First-principles data

compound & symmetry & system & functional & nearest-neighbour distance of Ta in the bulk, charge state +1 [Å] & Löwdin atomic charge on Ta in the bulk (q = +1) [e] \\
\hline
carborundum & P6$_3$mc, #186 & Ta_Si at the C-core 90° Shockley partial in the basal plane, 4H polytype, Burgers vector 1/3⟨1-100⟩, line along ⟨11-20⟩, glide plane (0001), core structure: glide set, with the single-period reconstruction, one defect per 12.3 Å of line & DFT-r2SCAN & 2.02 & 1.27 \\